bismuth diselenide (BiSe2) [C2/m] | r2SCAN+rVV10 | elastic constant C11 65.0 GPa | elastic constant C12 6.4 GPa | elastic constant C13 4.9 GPa | elastic constant C22 73.7 GPa | elastic constant C23 36.0 GPa | elastic constant C33 63.7 GPa
Rh2PdInB [P4/mmm] | r²SCAN | elastic constant C11 357 GPa | elastic constant C12 133 GPa | elastic constant C13 113 GPa | elastic constant C33 345 GPa | elastic constant C44 51.0 GPa | elastic constant C66 87.5 GPa
MgSc6S8 [Fm-3m] | r²SCAN | elastic constant C11 216 GPa | elastic constant C12 32.2 GPa | elastic constant C44 48.8 GPa
Sr2GaAl [P21/m] | r²SCAN | elastic constant C46 4.4 GPa
CaTiPt2 [P4/mmm] | r²SCAN | elastic constant C11 147 GPa | elastic constant C12 113 GPa | elastic constant C13 84.7 GPa | elastic constant C33 187 GPa | elastic constant C44 42.4 GPa | elastic constant C66 52.5 GPa
BaCrCoP2 [I-4m2] | r²SCAN | elastic constant C11 131 GPa | elastic constant C12 24.5 GPa | elastic constant C13 42.9 GPa | elastic constant C33 94.8 GPa | elastic constant C44 40.6 GPa | elastic constant C66 59.8 GPa
CaSnB12 [Fm-3m] | r²SCAN | elastic constant C11 426 GPa | elastic constant C12 20.3 GPa | elastic constant C44 43.5 GPa
Hf2Pd3Zn2 [C2/m] | r²SCAN | elastic constant C44 23.1 GPa | elastic constant C55 54.1 GPa | elastic constant C66 37.9 GPa | elastic constant C15 -6.4 GPa | elastic constant C25 -15.6 GPa | elastic constant C35 -15.1 GPa